Simulation summary

[UppASD on a fit to orders in HSE06] half-Heusler LiMnAs: T_N used for spin dynamics = 169 K
[UppASD on a fit to orders in HSE06] Sr2Fe2O5 (Ima2): T_N used for spin dynamics = 766 K, maximum spin-wave frequency at 300 K = 20.6 THz, spectral width of the highest-frequency magnon peak at 300 K = 1.1 THz
[UppASD on a fit to orders in HSE06] α-ferric oxide (R-3c): T_N used for spin dynamics = 1068 K, maximum spin-wave frequency at 300 K = 23.8 THz, spectral width of the highest-frequency magnon peak at 300 K = 1.2 THz